Calculated properties

NiCo5Fe6 (Immm) by PBEsol → computed energy band gap 0.00 eV
CoLiCl3 (Cmc21), moments aligned ferromagnetically by PBE0 → largest local magnetic moment (spin contribution) 2.541 μB
Ni4ErMg (F-43m) by PET-OMat-S (machine-learned potential) → softest optical mode frequency at q = 0 (negative if unstable) 132.7 cm-1
SnGe5C2 (Pmm2) by GFN1-xTB (tight binding) (remark: without LO-TO splitting) → ω_max(Γ) 590 cm-1
Ir2Ta (P6422) by rev-vdW-DF2 (remark: doubtful: it includes the strain energy of another functional's geometry) → heat of formation -0.41 eV/atom
PtCr2B2 (Immm) by HSE06 (remark: not the ground state; doubtful: it includes the strain energy of another functional's geometry) → heat of formation 0.19 eV/atom
C9H5N (P-1), +1.5% biaxial (001) strain at constant perpendicular cell length by HSE06+D3(BJ) → computed minimum vertical band gap 3.932 eV, direction-averaged hole mass mh (harmonic mean) 2.837 mₑ
Ga6Rh5Mn (Immm) by PET-OMat-S (machine-learned potential) (remark: without LO-TO splitting) → ω_max(Γ) 242 cm-1
Ni6FeW (P4/mmm) by r2SCAN → near-Fermi-level density of states (DOS, window half-width ≈ 0.2 eV) 0.883 states/eV per atom, spin polarization near the Fermi level -5.41 %, largest local magnetic moment (spin contribution) 3.279 μB
CuIrWNb (Pmm2) by LDA → near-Fermi-level density of states (DOS, window half-width ≈ 0.2 eV) 0.598 states/eV per atom, ⟨vF⟩ 4.374 10⁵ m/s
simple cubic elemental silicon by LDA → near-Fermi-level density of states (DOS, window half-width ≈ 0.2 eV) 0.423 states/eV per atom, VRH shear modulus G 27.35 GPa, isotropic Young's modulus in the Voigt–Reuss–Hill (VRH) scheme 75.33 GPa, c11 209.7 GPa, c12 48.74 GPa, c44 10.55 GPa [expt.: Si (Fd-3m): shear modulus 64.1 GPa, Young's modulus 162 GPa]
TiNbMo5 (Fmm2) by r2SCAN → mass per unit volume 9.215 g/cc, ⟨dNN⟩ 2.712 Å, unit-cell parameter a 3.171 Å, unit cell dimension b 4.521 Å, c 31.19 Å, mean distance between the niobium site and the 8 closest atoms 2.776 Å
Sn5GeN8 (R-3m) by PBEsol → heat of formation 0.05 eV/atom
Cr4BC (I422), (001) plane strained biaxially by +1.6% by r2SCAN → out-of-plane strain normal to (001) -1.401 %
C12H12Br4CuN2 (P-1), at 2 GPa by r2SCAN+D3(BJ) → near-Fermi-level density of states (DOS, window half-width ≈ 0.4 eV) 0.082 states/eV per atom
Fe6O (P-31m) by r2SCAN → atomic volume 11.6 Å3/atom
TiCuPt3Al (Amm2) by revTPSS (remark: doubtful: it includes the strain energy of another functional's geometry) → heat of formation -0.68 eV/atom
PbAgSeF (P4/nmm) by r2SCAN → heat of formation -1.18 eV/atom
Ni5PdFe3Mn (Pmm2) by BEEF-vdW → atomic volume 12.1 Å3/atom
C2H10N2OTe3W (P21/c) by rVV10 → heat of formation -0.29 eV/atom
C2H8N4O3 (P21/c), under an applied pressure of 1 GPa by r2SCAN+D3(BJ) → softest optical mode frequency at q = 0 (negative if unstable) 58.22 cm-1
CuAgC4N6 (Amm2), +1% biaxial strain in the (001) plane by PET-OMat-S (machine-learned potential) (remark: doubtful: it relaxed to a cell whose proportions differ from the given one's by over 8%) → atomic volume 18.3 Å3/atom
SnCu2S2Te (Imm2) by WC → computed energy band gap 0.00 eV
cubic Laves phase Pt2Pu by optB86b-vdW → magnetic moment per atom 1.71 μ_B/atom